evGW0@r²SCAN gives SnI₂ in R3̄m, no. 166 (lattice fixed to that of PbI₂) a theoretical band gap of 2.85 eV. In the lab, unstrained SnI2 (C2/m) shows a band gap of 2.4 eV.
r2SCAN gives Pt₅Ga in P6̄2m, no. 189 a theoretical band gap of 0.00 eV.
MACE-MPA-0+D3(BJ) (machine-learned potential) predicts that Cd₄SnTe₅ in Imm2, no. 44 (remark: doubtful: it relaxed to a cell whose proportions differ from the given one's by over 8%) has an energy of formation of -0.25 eV per atom.
PBEsol gives SnPbGeTe₃ in Cc, no. 9 a mean electron mass of 0.16 electron masses.
r2SCAN gives ZnGeN₂ in R3̄m, no. 166 (lattice fixed to that of ZnSiN₂) a mean distance to the nearest neighbour of 2.006 Å and a mean distance from the Ge site to its 6 nearest neighbours of 1.963 Å.
HSE06 gives BaZnOS in P6₃mc, no. 186 a theoretical smallest direct gap of 3.627 eV.
LDA gives α-SeO₂ (remark: doubtful: it includes the strain energy of another functional's geometry) an energy of formation of -0.93 eV per atom. Experimentally, it has a formation enthalpy of -225.4 kJ/mol (tetragonal, 298.15 K).
r²SCAN-L gives wurtzite GaN in P63mc (+4.5% shear strain between [1-100] and [11-20]) a theoretical band gap of 1.81 eV. Measurements on unstrained GaN (2H, P63mc) find a band gap of 3.4 eV.
MACE-MPA-0 (machine-learned potential) predicts that MgCdSe₂ in R3m, no. 160 has a lowest optical phonon at the zone centre (negative if imaginary) of 45.15 cm⁻¹.
PBEsol predicts that Sc3GeTe2 in P-3m1 has a bulk modulus of 71 GPa.
vdW-DF-cx gives Sc2GeTe in P63/mmc (remark: doubtful: it includes the strain energy of another functional's geometry) an energy of formation of -1.11 eV per atom.
PBEsol+DMFT gives Mo₂C in Pnnm, no. 58 (lattice fixed to that of Nb₂C) a theoretical band gap of 0.00 eV. Experimentally, unstrained Mo2C (phase not stated) has a band gap of 0 eV (a metal, no gap).